Simulation summary

When an O atom (bonded to 4 In; 2.79 Å from the defect) at interstitial H (charge -1; as H on metal; nearest metals In at 1.9 Å, In at 2.0 Å, In at 2.2 Å, In at 3.2 Å and Zn at 3.3 Å) in amorphous In-Zn mixed oxide with a molar In-to-Zn ratio of 5:1 is calculated with DFT-r2SCAN (remark: such values missed their lab check; a learned potential made the glass; usually not the lowest form at this charge), the NQCC C_Q for ¹⁷O is 2.16 MHz and the quadrupole asymmetry parameter η is 0.64. We ran DFT-r2SCAN on an O atom (bonded to 1 In, 2 Ga and 1 Zn at 1.87 to 2.22 Å) in amorphous In-Ga-Zn oxide (In:Ga:Zn = 2:2:1) (defect-free, quenched sample 5) (remark: such values missed their lab check; a learned potential made the glass) and found that its NQCC C_Q for ¹⁷O is -2.07 MHz and its quadrupole asymmetry parameter η is 0.40. We ran LAK on r2SCAN geometries on an O atom (bonded to 2 In, 1 Ga and 1 Zn; 3.99 Å from the defect) at interstitial H (charge +1; as a hydroxyl; nearest metals Zn at 2.5 Å, Zn at 2.6 Å, Zn at 2.6 Å, Zn at 2.9 Å and Zn at 3.0 Å) in amorphous 1:1:2 indium-gallium-zinc oxide (remark: such values missed their lab check; a learned potential made the glass; includes a lasting rearrangement of the glass) and found that its NQCC C_Q for ¹⁷O is 2.19 MHz. We ran HSE06 on r2SCAN geometries on an O atom (bonded to 1 Ga and 3 Zn at 1.84 to 2.14 Å) in amorphous Ga-Zn mixed oxide with a molar Ga-to-Zn ratio of 1:2 (defect-free quenched configuration #1) (remark: such values missed their lab check; a learned potential made the glass) and found that its NQCC C_Q for ¹⁷O is 3.26 MHz. We ran LAK on r2SCAN geometries on an O atom (bonded to 3 In and 1 Zn at 1.99 to 2.37 Å) in amorphous InGaZnO4 (cooled at 270 K/ps) (defect-free, quenched sample 3) (remark: such values missed their lab check; a learned potential made the glass) and found that its NQCC C_Q for ¹⁷O is -2.33 MHz. We ran LAK on r2SCAN geometries on an O atom (bonded to 2 In and 1 Ga; 2.52 Å from the defect) at an O vacancy holding one H (charge -1; as H on metal; the missing O was bonded to 3 In and 1 Ga; nearest metals Ga at 1.6 Å, In at 1.7 Å, In at 2.3 Å, In at 2.5 Å and Ga at 3.7 Å) in amorphous In-Ga-Zn oxide (In:Ga:Zn = 3:2:1) (remark: such values missed their lab check; a learned potential made the glass; it may ionize in a larger cell; metals trap two of the electrons, and in HSE06 such forms are almost never as stable as charge +1) and found that its NQCC C_Q for ¹⁷O is 4.95 MHz. When an O atom (bonded to 3 Ga at 1.85 to 1.90 Å) (the higher in coupling of 2 such) in amorphous 2:3:1 indium-gallium-zinc oxide (defect-free quenched configuration #1) is calculated with DFT-r2SCAN (remark: such values missed their lab check; a learned potential made the glass), the NQCC C_Q for ¹⁷O is 6.10 MHz and the quadrupole asymmetry parameter η is 0.20. We ran HSE06 on r2SCAN geometries on an O atom (bonded to 3 In and 1 Zn; 3.86 Å from the defect) at interstitial H (charge -1; as H on metal; nearest metals In at 1.8 Å, Ga at 2.0 Å, Ga at 2.6 Å, Zn at 2.8 Å and In at 3.4 Å) in amorphous 5:1:3 indium-gallium-zinc oxide (remark: such values missed their lab check; a learned potential made the glass; usually not the lowest form at this charge) and found that its NQCC C_Q for ¹⁷O is 2.96 MHz. We ran LAK on r2SCAN geometries on an O atom (bonded to 4 In; 2.43 Å from the defect) at an O vacancy holding one H (charge -1; as H on metal; the missing O was bonded to 3 In; nearest metals In at 1.4 Å, In at 2.1 Å, In at 2.3 Å, Zn at 2.9 Å and Zn at 3.3 Å) in amorphous 4:2:3 indium-gallium-zinc oxide (remark: such values missed their lab check; a learned potential made the glass; it may ionize in a larger cell; metals trap two of the electrons, and in HSE06 such forms are almost never as stable as charge +1) and found that its NQCC C_Q for ¹⁷O is 3.34 MHz. We ran DFT-r2SCAN on an O atom (bonded to 4 In; 3.67 Å from the defect) at an O vacancy (charge +2; the missing O was bonded to 3 In and 1 Ga; nearest metals In at 2.2 Å, Ga at 2.3 Å, In at 2.3 Å, In at 2.8 Å and Ga at 3.1 Å) in amorphous In-Ga mixed oxide with a molar In-to-Ga ratio of 3:1 (remark: such values missed their lab check; a learned potential made the glass) and found that its NQCC C_Q for ¹⁷O is 2.21 MHz and its quadrupole asymmetry parameter η is 0.59. We ran HSE06 on r2SCAN geometries on an O atom (bonded to 3 Ga and 1 Zn; 3.56 Å from the defect) at interstitial H (charge +1; as a hydroxyl; nearest metals Ga at 2.4 Å, Zn at 2.4 Å, Ga at 2.6 Å, Ga at 3.1 Å and Ga at 3.2 Å) in amorphous Ga-Zn mixed oxide with a molar Ga-to-Zn ratio of 5:1 (remark: such values missed their lab check; a learned potential made the glass) and found that its NQCC C_Q for ¹⁷O is 3.88 MHz. When an O atom (neighbours Ga at 1.82 Å (which has 4 O), Ga at 2.02 Å (4 O), In at 2.12 Å (5 O); 2.57 Å from the defect) at interstitial H (charge -1; as H on metal; nearest metals Ga at 1.6 Å, Ga at 2.4 Å, Ga at 2.7 Å, Ga at 2.8 Å and Zn at 3.4 Å) in amorphous 1:2:1 indium-gallium-zinc oxide is calculated with DFT-r2SCAN (remark: such values missed their lab check; a learned potential made the glass; usually not the lowest form at this charge), the NQCC C_Q for ¹⁷O is 4.20 MHz and the quadrupole asymmetry parameter η is 0.35. We ran DFT-r2SCAN on an O atom (bonded to 1 In and 2 Ga at 1.85 to 2.15 Å) in amorphous In-Ga mixed oxide with a molar In-to-Ga ratio of 1:1 (defect-free quenched configuration #3) (remark: such values missed their lab check; a learned potential made the glass) and found that its NQCC C_Q for ¹⁷O is 4.08 MHz and its quadrupole asymmetry parameter η is 0.17. We ran LAK on r2SCAN geometries on an O atom (bonded to 2 In and 1 Ga; 2.88 Å from the defect) at an O vacancy holding one H (charge +1; as H on metal; the missing O was bonded to 2 In and 2 Ga; nearest metals Ga at 1.8 Å, Ga at 2.0 Å, In at 2.3 Å, In at 2.4 Å and Ga at 3.4 Å) in amorphous In-Ga-Zn oxide (In:Ga:Zn = 4:1:1) (remark: such values missed their lab check; a learned potential made the glass) and found that its NQCC C_Q for ¹⁷O is 3.41 MHz. When an O atom (bonded to 1 In, 1 Ga and 2 Zn; 3.92 Å from the defect) at interstitial H (charge -1; as a hydroxyl; nearest metals Ga at 2.5 Å, In at 2.8 Å, Zn at 2.8 Å, Zn at 3.2 Å and Ga at 3.3 Å) in amorphous 3:1:2 indium-gallium-zinc oxide is calculated with DFT-r2SCAN (remark: such values missed their lab check; a learned potential made the glass; it may ionize in a larger cell; metals trap two of the electrons, and in HSE06 such forms are almost never as stable as charge +1), the NQCC C_Q for ¹⁷O is 1.82 MHz and the quadrupole asymmetry parameter η is 0.75. When an O atom (bonded to 4 In; 3.00 Å from the defect) at interstitial H (charge -1; as a hydroxyl; nearest metals In at 2.4 Å, In at 2.5 Å, In at 2.6 Å, In at 2.9 Å and In at 3.1 Å) in amorphous In-Ga-Zn oxide (In:Ga:Zn = 10:1:1) is calculated with LAK on r2SCAN geometries (remark: such values missed their lab check; a learned potential made the glass; it may ionize in a larger cell; metals trap two of the electrons, and in HSE06 such forms are almost never as stable as charge +1), the NQCC C_Q for ¹⁷O is 2.46 MHz.